## LiBa4Nb3O12 (space group Im-3m, cubic)
DFT (PBEsol) results
frequency of the lowest Γ-point optical mode (negative values denote imaginary frequencies): -123.6 cm^-1
average ε∞: 5.288
E_onset (α = 10 μm⁻¹): 2.884 eV
R(589 nm): 19.73 %
n(589 nm): 2.598
optical constant k at λ = 589 nm: 0.000

## Sn3SiO8 (space group C222, orthorhombic)
SG4 results
frequency of the lowest Γ-point optical mode (negative values denote imaginary frequencies): 83.45 cm^-1

## TiNiSi3 (space group Cmmm, orthorhombic)
DFT (PBEsol) results
frequency of the lowest Γ-point optical mode (negative values denote imaginary frequencies): 76.68 cm^-1

## Zr6FeZn5 (space group Immm)
DFT (PBEsol) results
frequency of the lowest Γ-point optical mode (negative values denote imaginary frequencies): 47.34 cm^-1

## V6O (space group P-31m, trigonal)
PET-OMat-S (machine-learned potential) results
frequency of the lowest Γ-point optical mode (negative values denote imaginary frequencies): 117.6 cm^-1

## GaAsS4 (space group I-4)
PET-OMat-S (machine-learned potential) results
frequency of the lowest Γ-point optical mode (negative values denote imaginary frequencies): 77.34 cm^-1

## RbH2I (space group Pmmn, orthorhombic)
PET-MAD-S 1.6+D3(BJ) (machine-learned potential) results
frequency of the lowest Γ-point optical mode (negative values denote imaginary frequencies): -261.3 cm^-1

## Hg2ZnSe3 (space group P-3m1)
PET-OMAD-S (machine-learned potential) results
frequency of the lowest Γ-point optical mode (negative values denote imaginary frequencies): -57.75 cm^-1